Crystal & Case & Theory & Remark & First-neighbour distance of He [angstrom] & CN of He \\
\hline
one helium atom introduced into the amorphous MoN structure & mean over cells, at the most stable site & r2SCAN & a learned potential made the glass & 2.19 & 9.3 \\